DFT results

1. Rb4MoS4 (space group P-43m): MS2 theoretical VBM–CBM gap 0.95 eV
2. LuYIn4Ga2 (space group Pmm2): DFT (PBE) density of electronic states g(E) within roughly 0.2 eV on either side of the Fermi level 0.399 states/eV per atom
3. AlCu2InO4 (space group P-3m1): rSCAN formation enthalpy -1.69 eV per atom
4. ordered W0.25Mo0.75S2 (space group P-6m2), ε_biax = -0.8% in the (0001) plane: rVV10 softest optical mode frequency at q = 0 (negative if unstable) 18.66 cm-1